{"formula": "As2OSn3", "sg": "Cm, #8", "xc": "r²SCAN", "shear modulus of elasticity [GPa]": 21, "Young's modulus [GPa]": 54}